{"formula": "NaW3O8", "sg": "Amm2", "xc": "r²SCAN, for the best-conducting or the mean polarisation", "lowest plasmon energy (best-conducting or mean polarization) [eV]": 2.49}
{"formula": "YMnC2", "sg": "Cmcm", "xc": "r²SCAN, for the best-conducting or the mean polarisation", "remark": "above a zero of ε1 at 0.44 eV that is too damped to count", "lowest plasmon energy (best-conducting or mean polarization) [eV]": 13.99}
{"formula": "MgReC2", "sg": "P63/mmc", "case": "wavelength: 633, thickness: 10", "xc": "r²SCAN, for the best-conducting or the mean polarisation", "lowest plasmon energy (best-conducting or mean polarization) [eV]": 1.25}
{"formula": "CaTa6O12", "sg": "Imm2", "xc": "r²SCAN, for the best-conducting or the mean polarisation", "remark": "above a zero of ε1 at 0.90 eV that is too damped to count", "lowest plasmon energy (best-conducting or mean polarization) [eV]": 12.71}
{"formula": "Ge5Te6Cl8", "sg": "P-3", "xc": "r²SCAN+rVV10, for the best-conducting or the mean polarisation", "lowest plasmon energy (best-conducting or mean polarization) [eV]": 1.25}
{"formula": "MgCuSn", "sg": "F-43m", "xc": "r²SCAN, for the best-conducting or the mean polarisation", "lowest plasmon energy (best-conducting or mean polarization) [eV]": 2.06}
{"formula": "Co3GeSi5", "sg": "Cmce", "xc": "r²SCAN, for the best-conducting or the mean polarisation", "remark": "above a zero of ε1 at 1.86 eV that is too damped to count", "lowest plasmon energy (best-conducting or mean polarization) [eV]": 21.86}
{"formula": "Ca4TlPb3", "sg": "I4/mmm", "xc": "r²SCAN, for the best-conducting or the mean polarisation", "lowest plasmon energy (best-conducting or mean polarization) [eV]": 10.98}
{"formula": "CaHf3S6", "sg": "C2/m", "case": "wavelength: 633, thickness: 10", "xc": "PBEsol, for the best-conducting or the mean polarisation", "lowest plasmon energy (best-conducting or mean polarization) [eV]": 1.56}
{"formula": "Li3Au2Sn2", "sg": "P-4m2", "xc": "r²SCAN, for the best-conducting or the mean polarisation", "lowest plasmon energy (best-conducting or mean polarization) [eV]": 2.81}
{"formula": "Sc3Se4", "sg": "Cmmm", "xc": "r²SCAN+rVV10, for the best-conducting or the mean polarisation", "lowest plasmon energy (best-conducting or mean polarization) [eV]": 1.20}
{"formula": "PdAl3O6H2", "sg": "P-3m1", "xc": "r²SCAN, for the best-conducting or the mean polarisation", "remark": "above a zero of ε1 at 1.62 eV that is too damped to count", "lowest plasmon energy (best-conducting or mean polarization) [eV]": 23.47}
{"formula": "Cs12BaSn5I12", "sg": "P3m1", "case": "wavelength: 555, thickness: 200", "xc": "r²SCAN, for the best-conducting or the mean polarisation", "remark": "above a zero of ε1 at 1.88 eV that is too damped to count", "lowest plasmon energy (best-conducting or mean polarization) [eV]": 9.31}
{"formula": "Tl3TaSe2", "sg": "R3m", "xc": "r²SCAN+rVV10, for the best-conducting or the mean polarisation", "remark": "above a zero of ε1 at 4.08 eV that is too damped to count", "lowest plasmon energy (best-conducting or mean polarization) [eV]": 13.39}
{"formula": "Mo8O15N", "sg": "P1", "xc": "r²SCAN, for the best-conducting or the mean polarisation", "remark": "above a zero of ε1 at 2.11 eV that is too damped to count", "lowest plasmon energy (best-conducting or mean polarization) [eV]": 11.34}
{"formula": "Cs3KGe", "sg": "I-43m", "case": "wavelength: 555, thickness: 200", "xc": "r²SCAN, for the best-conducting or the mean polarisation", "remark": "above a zero of ε1 at 1.74 eV that is too damped to count", "lowest plasmon energy (best-conducting or mean polarization) [eV]": 3.61}
{"formula": "Zr2CN", "sg": "Fd-3m", "case": "wavelength: 633, thickness: 10", "xc": "PBEsol, for the best-conducting or the mean polarisation", "remark": "above a zero of ε1 at 1.96 eV that is too damped to count", "lowest plasmon energy (best-conducting or mean polarization) [eV]": 15.90}
{"formula": "Pd4ZnAl3", "sg": "R3", "xc": "r²SCAN, for the best-conducting or the mean polarisation", "remark": "above a zero of ε1 at 2.55 eV that is too damped to count", "lowest plasmon energy (best-conducting or mean polarization) [eV]": 17.91}
{"formula": "YSe2", "sg": "P4/nmm", "xc": "r²SCAN, for the best-conducting or the mean polarisation", "remark": "above a zero of ε1 at 2.33 eV that is too damped to count", "lowest plasmon energy (best-conducting or mean polarization) [eV]": 18.12}
{"formula": "Mg14Ti7O12N9", "sg": "P-3m1", "case": "wavelength: 555, thickness: 200", "xc": "PBEsol, for the best-conducting or the mean polarisation", "remark": "above a zero of ε1 at 1.50 eV that is too damped to count", "lowest plasmon energy (best-conducting or mean polarization) [eV]": 16.85}